## PbTiK8O8 [P1]
AM05 results
energy of mixing ΔE_mix (reference states: K4PbO4 and K4TiO4, both in space group P-1): 5.055 meV atom⁻¹